Computed values

When TiN(100)/ZrGeO4(001) is calculated with r2SCAN+rVV10 (remark: this method failed a lab check: work of separation), the work of separation per unit area is 1.29 J/m^2.
We ran r²SCAN on Ta3Ag/a-SiO2 (remark: a learned potential made the glass) and found that its eWF is 3.88 eV, its work function of the separated electrode is 3.84 eV and its unrelaxed work of separation is 1.21 J/m^2.
We ran r2SCAN+rVV10 on Ag(111)/TiSe(10-10) and found that its work of separation per unit area is 1.02 J/m^2, its closest atomic contact across the interface is 2.64 angstrom and its contact potential difference Φ(Ag) − Φ(TiSe) is 0.661 eV.
When an Ag(111) contact on ZrCoBi(110), fit 3 is calculated with r2SCAN+rVV10 with HSE06 band edges (remark: this method failed a lab check: a barrier's change between two metals on one substrate), the electron barrier height is 0.615 eV and the hole barrier height is 0.680 eV.
We ran r2SCAN+rVV10 on Pb(100)/K2MgH4(001) (remark: this method failed a lab check: work of separation) and found that its work of separation per unit area is 0.351 J/m^2.
When P-3m1 CaZn2P2(0001) on Fm-3m Xe(111), fit 2 is calculated with r2SCAN+rVV10, the work of separation per unit area is 0.200 J/m^2, the closest atomic contact across the interface is 3.50 angstrom and the interface dipole is 0.352 eV.
When ZnSnAs2(110) deposited on Zn3P2(100) is calculated with r2SCAN+rVV10 with HSE06 band edges, the valence-band edge of ZnSnAs2 above that of Zn3P2 is 0.0665 eV and the conduction-band edge of ZnSnAs2 above that of Zn3P2 is -0.461 eV.
We ran r2SCAN+rVV10 with HSE06 band edges on P-3m1 SnS2(0001) on Cmce KO(111) and found that its valence-band edge of SnS2 above that of KO is -1.05 eV and its conduction-band edge of SnS2 above that of KO is -3.00 eV.
We ran HSE06+SOC on InP/ZnSe (substrate: In0.75Ga0.25P(110)) and found that its valence-band edge of InP above that of ZnSe is 0.517 eV, its calculated bandgap of InP is 1.43 eV and its calculated bandgap of ZnSe is 2.07 eV.
When a Co2MnSi(110) contact on orthorhombic CaSnO3(001), fit 2 is calculated with r2SCAN+rVV10 with HSE06 band edges (remark: this method failed a lab check: a barrier's change between two metals on one substrate), the electron barrier height is 0.662 eV and the hole barrier height is 3.55 eV.
When a TiGe2(010) contact on CaI2(0001) is calculated with r2SCAN+rVV10 with HSE06 band edges (remark: this method failed a lab check: a barrier's change between two metals on one substrate), the electron barrier height is 1.74 eV and the hole barrier height is 2.54 eV.
When BiInO3(010) deposited on Ba2BiSbO6(11-20) is calculated with r2SCAN+rVV10 with HSE06 band edges, the valence-band edge of BiInO3 above that of Ba2BiSbO6 is -0.764 eV and the conduction-band edge of BiInO3 above that of Ba2BiSbO6 is 0.373 eV.
We ran r2SCAN+rVV10 on Sb1 Sc3 Te2 (R-3m, rhombohedral) (partner: MgO(001), face: (1 0 1)) and found that its interfacial adhesion work with MgO(001) computed using r2SCAN+rVV10 is 0.75 J/m^2 and its wetting ratio Wad/2γ with MgO(001) (r²SCAN+rVV10) is 0.36.
We ran r2SCAN+rVV10 with HSE06 band edges on P-4m2 CdZnTe2(100) [zincblende (110)] on R-3m CaCN2(01-12) and found that its valence-band edge of CdZnTe2 above that of CaCN2 is 0.893 eV and its conduction-band edge of CdZnTe2 above that of CaCN2 is -2.43 eV.
We ran HSE06+SOC on GaAs0.9375Sb0.0625/AlAs on GaAs0.9375P0.0625(001) and found that its conduction-band edge of AlAs above that of GaAs0.9375Sb0.0625 is 0.101 eV, its valence-band edge of GaAs0.9375Sb0.0625 above that of AlAs is 0.706 eV, its calculated bandgap of GaAs0.9375Sb0.0625 is 1.14 eV and its calculated bandgap of AlAs is 1.95 eV.
We ran r2SCAN+rVV10 with HSE06 band edges on K3Bi(10-11) deposited on MgO(100) and found that its valence-band edge of K3Bi above that of MgO is 3.98 eV and its conduction-band edge of K3Bi above that of MgO is -2.55 eV.